[rev-vdW-DF2//r2SCAN+rVV10] otherwise uncovered silicon (001) surface with 2×1 periodicity, reaction PH2* → PH* + H* (decomposition of an adsorbed fragment; the group's H moves to a surface Si atom that is two bonds from its site, and its P atom bonds to a surface Si atom that is two bonds from its site) at the two atoms of one dimer (Ge-PH2 and Ge-H), 2.36 nm² simulation cell (remark: r2SCAN+rVV10 missed its lab check on barriers; a bare dimer is flat rather than buckled in some state): activation barrier = 0.98 eV, reverse barrier = 1.17 eV
[r2SCAN+rVV10] a-SiO₂ surface covered with fluorine at 4.1 atoms/nm², reaction RuO4 → RuO4* (with its Ru=O added across a bond of the surface's Si, which opens), 1.45 nm² periodic slab model (remark: this method missed its lab check on barriers; a higher saddle may lie on the way; an unconfirmed saddle; one patch of a glass that a learned potential made; the slab has a lower form): activation barrier (from the adsorbed state) = 1.03 eV, transition-state energy (relative to the separated reactants) = 0.52 eV
[optB88-vdW//r2SCAN+rVV10] hexagonal La₂O₃(0001) surface with a hydroxyl density of 10.0 OH/nm², reaction SiMe3(NMe2) → SiMe3* + NMe2* (with further changes of bonds; SiMe3(NMe2) = (dimethylamino)trimethylsilane), 1.20 nm² periodic slab model (remark: r2SCAN+rVV10 missed its lab check on barriers; the slab has a lower form; the surface has many forms, and lower ones may exist): activation barrier (from the adsorbed state) = 1.14 eV, transition-state energy (relative to the separated reactants) = 0.26 eV
[HSE06-D3(BJ)//r2SCAN+rVV10] Si(100)-(2×1) surface with every surface dimer terminated by one H per atom, etch step (*Si)2(*SiH)SiH + HBr(g) → (*Si)2(*SiH)SiBr + H2(g) (HBr replacing H), in-plane supercell area: 1.18 nm2 (remark: r2SCAN+rVV10 missed its lab check on barriers): activation barrier (from the adsorbed state) = 1.14 eV, transition-state energy (relative to the separated reactants) = 0.89 eV, reverse barrier (from the adsorbed products) = 1.89 eV, overall barrier (largest rise from any state to a later one, desorption included) = 1.14 eV